{"formula": "Cs₂TeCl₄I₂", "sg": "I4/m, #87", "xc": "HSE", "CBM effective mass [mₑ]": 0.41}